formula & case & theory & remark & result \\
\hline
In_i near the a-Al2O3/a-InGa3Zn2O8 interface & 4.9 Å into the amorphous Al2O3 from interface 2, bonded to 5 O at charge +3, bonded to 2 O at charge +1, Fermi level at the VBM of amorphous InGa3Zn2O8, against tetragonal In & HSE06 & one site in one model; includes a wider rearrangement of the stack; the defect moves or rebonds away from this site; a hybrid's energy for a metal is a doubtful reference; not checked against measurements & formation energy of the +3 charge state -7.22 eV; formation energy of the +2 charge state -4.04 eV; formation energy of the +1 charge state -1.11 eV \\
PF on Al/Ru-terminated RuAl(110) & - & r²SCAN+rVV10//rev-vdW-DF2 & the same calculation in rev-vdW-DF2 missed its lab check; the slab's lower magnetic state isn't used & formation energy referenced to gas-phase HF, PH3 and H2 -2.53 eV \\
Ni(dmap) adsorbed on Al-terminated NiAl(100) & dmap: 1-dimethylamino-2-propoxide & rev-vdW-DF2 & this method missed its lab check & formation energy referenced to solid Ni and gas-phase CH4, H2O, NH3 and H2 1.44 eV \\
Al-site Si near the a-Al2O3/a-SiO2 interface & 1.7 Å into the amorphous Al2O3 from interface 2, at a site bonded to 4 O, Fermi level at the VBM of amorphous Al2O3, against Si and fcc Al & r²SCAN & one site in one model; includes a wider rearrangement of the stack; not converged with the cell's size; an unsure charge correction; not checked against measurements & formation energy of the -1 charge state 6.01 eV \\
CH2 adsorbed on Ru(0001) precovered with 2.9 CH2CHCH2 per nm² & 1.02 nm² cell & r²SCAN+rVV10//rev-vdW-DF2 & the same calculation in rev-vdW-DF2 missed its lab check on clean surfaces & ΔE_form (ref. CH4(g) and H2(g)) 0.45 eV; shift in adsorption energy vs. the clean surface (positive if weaker) 0.08 eV \\
atomic H adsorbed on Ir(111) precovered with 5.8 N per nm² & 1.03 nm² cell & RPBE//rev-vdW-DF2 & the same calculation in rev-vdW-DF2 missed its lab check on clean surfaces & ΔE_form, H2(g) reference -0.30 eV; shift in adsorption energy vs. the clean surface (positive if weaker) 0.08 eV \\
atomic H adsorbed on Rh(211) precovered with 2.2 (EtCp) per nm² & 1.78 nm² cell & r²SCAN+rVV10//rev-vdW-DF2 & the same calculation in rev-vdW-DF2 missed its lab check on clean surfaces; the search may have missed a lower arrangement of the layer; the slab's lower magnetic state isn't used & ΔE_form, H2(g) reference -0.60 eV \\
SiH2I adsorbed on Ru/Si-terminated CsCl-type RuSi(110) precovered with 2.1 tmm per nm² & 0.97 nm² cell, tmm: trimethylenemethane & RPBE//rev-vdW-DF2 & the same calculation in rev-vdW-DF2 missed its lab check on clean surfaces & formation energy referenced to gas-phase SiH4, HI and H2 -1.39 eV; shift in adsorption energy vs. the clean surface (positive if weaker) 0.03 eV \\